Computed values

compound & symmetry & system & functional & remark & result \\
\hline
uncovered (111) face of CoSi$_2$ with a terminal silicon–cobalt–silicon trilayer & - & C atom (bonded to 3 H and C; one of 4 alike) of intact adsorbed Zr(NEtMe)4, areal coverage of 0.91 per square nanometer & r2SCAN+rVV10 & - & bond length C-H 1.09 Å; bond length C-C 1.52 Å; height above the adsorbate-free surface's top heavy atom 3.1 Å \\
clean (111) surface of copper & - & reaction RuO4 → RuO3* + O* at a full inhibitor layer of 1-hexyne (bound by BuCCH → C6H9* + ½ H2; 6.1 per nm²), surface cell area 1.48 nm², p = 10 Pa & transition-state theory on rev-vdW-DF2//r2SCAN+rVV10 & not checked against measurements; each molecule is taken to wait as the bound ion; from a constrained structure, not a true saddle; the adsorbed precursor is ionized, so this holds only at about one per cell; the inhibitors move aside, over an unknown barrier; the rate leaves out the wait in a deeper state, so may be far too fast; the top may be a constrained point on the way into the layer; with estimated vibrations & log10 of the net rate per site in s⁻¹, ignoring competing reactions (150 °C) -7.1; log10 of the net rate per site in s⁻¹, ignoring competing reactions (250 °C) -5.6; log10 of the net rate per site in s⁻¹, ignoring competing reactions (350 °C) -4.6 \\
monolayer PtS2 on a polar monolayer of CuInP2S6 & - & √3×√3 on 1×1 cells, rotated by 30°, the polar layer strained to fit, the polar layer's dipole towards PtS2, which lies on its side with the Cu & optB86b-vdW & not checked against measurements & interlayer binding energy 23.26 meV/Å²; interlayer spacing between the facing atomic planes 2.480 Å; electrostatic potential step (vacuum above minus below) 0.493 V \\
gaseous diethylamine (HNEt2) & - & C atom (bonded to 2 H, N and C; one of 2 alike), isolated molecular species & r2SCAN on r2SCAN+rVV10 geometries & - & Bader charge of C (ground state) 0.37 e; Bader charge of C (with the core hole, counting its charge) -0.76 e \\
AlN (aluminium nitride) & - & C$_{\mathrm{i}}$, charge +4, atom: C with 3 N at 1.38 Å and 3 Al at 2.20 Å, part of the defect & r2SCAN ΔSCF & such values missed their lab check; less sure, as charge may have moved towards the hole & core-level C 1s binding-energy shift (relative to C on N's site at charge -1) 11.05 eV; final-state (screening) part of the C 1s shift (relative to C on N's site at charge -1) 0.18 eV \\
Ga$_2$O$_3$ in the amorphous phase & - & Ga atom (bonded to 4 O at 1.84 to 1.93 Å), pristine, quenched model 4 & HSE06 on r2SCAN geometries & such values missed their lab check; a learned potential made the glass & quadrupole coupling C_Q of ⁷¹Ga -18.4 MHz \\
Ca and Hf co-doped wurtzite Al$_{0.75}$Sc$_{0.25}$N (4.17% and 4.17% of cation sites, respectively) & - & 0 GPa, Al$_{32}$Sc$_{12}$Hf$_2$Ca$_2$N$_{48}$ quasirandom supercell, single configuration & r²SCAN & - & longitudinal sound speed along c at open circuit 8.56 km/s \\
the gas-phase reaction cyclo[C(CH3)(SiH3)CHCHCHCH] → cyclo[C(CH2)CHCHCHCH] + SiH4 & - & - & rev-vdW-DF2//PBE0-D3(BJ) & the same calculation in ωB97M-V missed its lab check on main-group barriers & activation enthalpy at 298 K (one step) 266.2 kJ/mol \\
pristine ruthenium (0001) substrate & - & Cl atom (bonded to 3 Ru of the surface) of reacted AlMeCl2 (split into CH3AlCl (on Ru) and Cl (on Ru)), areal coverage of 0.99 per square nanometer & PBEsol ΔSCF on r2SCAN+rVV10 geometries & not checked against measurements; other products may be lower & core-level Cl 2p3/2 binding-energy shift (relative to Cl bonded to Al in gaseous AlMeCl2, after adding the adsorbate-free surface's work function) -1.77 eV \\
an isolated pair of neutral As and Bi atoms & - & lowest electronic state found, the interaction energy over the bare nuclei's repulsion & scalar-relativistic r2SCAN & not checked against measurements & screening function (0.8 Å apart) 0.0126; screening function (0.9 Å apart) 0.00870; screening function (1 Å apart) 0.00602 \\
an O vacancy in amorphous In-Ga oxide (In:Ga = 3:1) & - & mean over samples & HISS + transition-state theory with r2SCAN prefactors & a learned potential made the glass; not checked against measurements & log10 of the defect's diffusivity in cm²/s (charge +2, at 100 °C) -22.8; log10 of the defect's diffusivity in cm²/s (charge +2, at 200 °C) -18.1; log10 of the defect's diffusivity in cm²/s (charge +2, at 300 °C) -15.2; log10 of the defect's diffusivity in cm²/s (charge +2, at 400 °C) -13.1 \\
gaseous MoO2(acac)2 & - & name: bis(acetylacetonato)dioxomolybdenum & ωB97M-V//ωB97X-D3(BJ) & - & Mo 4d share of the extra electron's orbital in the relaxed anion 61 %; O 2p share of the extra electron's orbital in the relaxed anion 31 %; share of the extra electron's orbital in the relaxed anion that lies outside the free atoms' occupied shells 5 %; root-mean-square radius of the extra electron's orbital in the relaxed anion 1.6 Å \\
amorphous Al$_2$O$_3$ with 7.2 OH groups/nm² & - & F atom (bonded to Cl, and to Al of the surface) of intact adsorbed ClF3, areal coverage of 0.90 per square nanometer & r2SCAN ΔSCF on r2SCAN+rVV10 geometries & its lab check passed, but had no case like this; one small patch, and a learned potential made the glass; the surface is metastable, as it has a lower form; at best metastable, as a reacted form is lower & core-level F 1s binding energy (from the vacuum level of the adsorbate-free surface, calibrated to one measured line) 689.80 eV \\
4H-carborundum & - & N$_{\mathrm{i}}$-N$_{\mathrm{i}}$ complex, 4H polytype, charge +1, spin 1/2, about C1 symmetry, nucleus: Si with 2 N at 1.67 to 1.73 Å and 3 C at 1.79 to 2.24 Å, 1.67 Å from the atom with the most spin & r2SCAN on HSE06 geometries & this charge is never the stable one; the isotropic part lacks core polarization & isotropic ²⁹Si hyperfine coupling a 22.8 MHz; axial ²⁹Si hyperfine coupling b (A∥ = a + 2b) -1.00 MHz \\
fluorinated bixbyite In$_2$O$_3$(111) (3.4 bridging F/nm²) after adsorption of 2.3 HF/nm² & - & removal of one surface atom as InF3(g), A = 1.78 nm² per surface cell & RPBE//r2SCAN+rVV10 & not checked against measurements; a rebuilt layer, which a real surface needn't reach; an upper bound & removal energy (at the easiest site found, with any ligands taken from the surface) 2.06 eV \\
water attack on cluster-modeled SiCN (Si(NH$_2$)$_3$-NHCH$_3$) with Si-N bond rupture in aqueous solution & - & +3 explicit H2O, pure H2O, associative & PBE0-D3(BJ)/SMD//B3LYP-D4 & this method missed its lab check; the change with temperature is unreliable; ωB97M-V's Si-N barriers are far below those from measured etch rates & log10 of the Eyring rate per bond in s⁻¹ (80 °C, in pure water) 2.6; log10 of the Eyring rate per bond in s⁻¹ (160 °C, in pure water) 3.0 \\
the gas-phase dissociative electron attachment e⁻ + Si(NC4H8) → Si + NC4H8⁻ & - & ligand: pyrrolidino & r2SCAN-D4//ωB97X-D3(BJ) & not checked against measurements & thermochemical threshold energy at 0 K 3.28 eV \\
Ir(CH$_2$CHCH$_2$)(CH$_2$CCH$_2$) on Ir(111) & - & - & optB88-vdW//rev-vdW-DF2 & the same calculation in rev-vdW-DF2 missed its lab check & formation energy (against Ir(s), CH4(g) and H2(g)) 4.84 eV \\
gas-phase oxidative addition Ru(C2H5)Cp(CO) + CH4 → RuH(C2H5)(CH3)Cp(CO) & - & - & ωB97X-D3(BJ) & - & reaction entropy at 298 K and 1 bar -143.9 J/(mol K); zero-point contribution to the reaction enthalpy 8.1 kJ/mol \\
vacancy-compensated Sc-doped HfO$_2$ (monoclinic, P21/c) with 6.25% Sc on cation sites and 1.56% vacancies on O sites & - & epitaxially strained to the (001) plane of the polar phase at -2% biaxial strain, in its own lowest-energy orientation, single Hf$_{30}$Sc$_2$O$_{63}$ SQS & r²SCAN & not checked against measurements & shortest edge of the pseudocubic cell 4.929 Å; middle edge of the pseudocubic cell 5.135 Å; longest edge of the pseudocubic cell 5.363 Å \\
gas-phase proton-transfer reaction Si(CH$_3$)$_4$ + HCOOH → Si(CH$_3$)$_3$(OCHO) + CH$_4$ & - & - & ωB97X-D3(BJ) & - & Si-O distance (new bond in the first product) 1.72 Å; Si-O Mayer bond order (new bond in the first product) 0.98; Hirshfeld charge on the Si in the first product 0.45 e; H-C distance (new bond in the second product) 1.10 Å; H-C Mayer bond order (new bond in the second product) 1.00 \\
Ag substituting for Zr in amorphous Cu$_{50}$Zr$_{50}$ & - & arithmetic mean over sites & RPBE on r2SCAN geometries & not checked against measurements; a learned potential made the glass; only 1 site gave a value; sites were chosen for an easy hop of the host's atom & binding energy to a neighbouring Zr vacancy (positive if they attract) -0.07 eV; barrier to hop into a neighbouring Zr vacancy 0.52 eV \\
the reactant complex of the gas-phase ligand exchange Zn(C2H5)2 + Al(CH3)3 → Zn(C2H5)(CH3) + Al(C2H5)(CH3)2 & - & singlet & PW6B95-D3(BJ)//ωB97X-D3(BJ) & not checked against measurements & enthalpy at 298 K relative to the separated reactants -44.9 kJ/mol \\
GaAs & F-43m & S on As's site at the Ga core of the 30° Shockley partial, Burgers vector 1/6⟨112⟩, line along ⟨110⟩, glide plane (111), core structure: glide set, with its core atoms paired along the line, one defect per 16.0 Å of line & HSE06 on r2SCAN geometries & the same calculation in r2SCAN missed its lab check in Si; includes the potential of a charged line, which depends on the cell & binding energy to the dislocation (positive if they attract, charge +1) 0.47 eV \\